formula & symmetry & system & functional & result \\
\hline
CuAuO2 & P21/c & temperature: 600, bands: hse06, carriers: electrons, doping: 19 & perturbation theory (r2SCAN+U) & ε$_∞$ used in AMSET 11.2 \\
As$_{10}$S$_{12}$O$_{12}$ (01-18) surface & R-3m, rhombohedral & - & r2SCAN+rVV10 & surface formation energy 0.10 J/m2 \\
Ca3MgPd3 & Cmcm & - & PBEsol & G 25 GPa; Young's modulus E 65 GPa \\
magnesium selenide (MgSe$_2$) & Pnnm, orthorhombic & - & r2SCAN & calculated band-gap energy 1.49 eV \\